Formula & Space group & Theory & Energy above the lowest-energy combination of other phases [meV/atom] \\
\hline
SmHgW2O8 & P-1 & r²SCAN+rVV10 & 23 \\